Simulation summary

Calculations on triclinic C$_{18}$H$_8$B$_2$N$_4$O$_4$ in P$\bar{1}$ (pressure: 2 GPa) with HSEsol (remark: doubtful) yield a m$_h$* (harmonic average over directions) of 0.903 m0. With EV93, we obtain for tetragonal Tl$_2$TaSBr$_5$ in I4mm (remark: doubtful) a m$_h$* (harmonic average over directions) of 1.687 m0.